First-principles data

[r2SCAN] BiIrTi in #216, under 2 GPa: V/N = 20 Å^3/atom
[r2SCAN] LaLu3S4TeSe in P1: V/N = 29 Å^3/atom